Q: What does r²SCAN give for V substituting for Zr in Zr3Zn3N (Fd-3m) (1 in 12)?
A: The D(E) averaged from about 0.4 eV below to about 0.4 eV above EF is 0.602 states/eV per atom.

Task: estimate the r²SCAN result for orthorhombic IrIn₅ (Pmma, no. 51).
Answer: D(E) averaged from about 0.4 eV below to about 0.4 eV above EF 0.332 states/eV per atom

Task: estimate the r²SCAN result for tetragonal IrFe₄Ru₄ (I4/mmm, no. 139).
Answer: D(E) averaged from about 0.4 eV below to about 0.4 eV above EF 0.995 states/eV per atom, spin polarization P close to the Fermi level -0.49 % and maximum local spin moment 3.015 μ_B

Task: estimate the PBEsol result for monoclinic Nb₉Te₁₆Se₂ (Cm, no. 8) (mid pair).
Answer: D(E) averaged from about 0.4 eV below to about 0.4 eV above EF 0.421 states/eV per atom and binding energy Eb of the defect pair (negative for attraction) 0.276 eV

Task: estimate the HSE06 result for a substitutional Cu impurity at the Co site in hexagonal CoNb₃S₆ (P6₃22, no. 182) (site fraction 1/4).
Answer: D(E) averaged from about 0.4 eV below to about 0.4 eV above EF 0.206 states/eV per atom

Task: estimate the HISS result for a substitutional Ge impurity at the Ga site in hexagonal Hf₃Ta₂Ga₃ (P6₃/mcm, no. 193) (site fraction 1/12).
Answer: D(E) averaged from about 0.4 eV below to about 0.4 eV above EF 0.302 states/eV per atom

Task: estimate the HSE06 result for ErAuCu4 (F-43m).
Answer: D(E) averaged from about 0.4 eV below to about 0.4 eV above EF 0.974 states/eV per atom, spin polarization P close to the Fermi level -60.34 % and maximum local spin moment 2.927 μ_B

Task: estimate the r2SCAN+D3(BJ)-ATM result for monoclinic Zr₄AsSe₃S₂ (C2/m, no. 12).
Answer: D(E) averaged from about 0.4 eV below to about 0.4 eV above EF 0.380 states/eV per atom

Task: estimate the vdW-DF-cx result for triclinic SrMg₁₁Pt (P1̄, no. 2).
Answer: D(E) averaged from about 0.4 eV below to about 0.4 eV above EF 0.486 states/eV per atom

Q: What does r2SCAN+SOC give for a substitutional Y impurity at the Zr site in tetragonal ZrIrIn₅ (P4/mmm, no. 123) (site fraction 1/4)?
A: The D(E) averaged from about 0.4 eV below to about 0.4 eV above EF is 0.378 states/eV per atom.

Task: estimate the PBEsol result for a neutral Ti vacancy in TiRhCuAl (F-43m) (32-atom cell).
Answer: D(E) averaged from about 0.4 eV below to about 0.4 eV above EF 0.715 states/eV per atom

Q: What does BEEF-vdW give for orthorhombic LaTi₂AlO₆ (Pmc2₁, no. 26)?
A: The D(E) averaged from about 0.4 eV below to about 0.4 eV above EF is 0.480 states/eV per atom.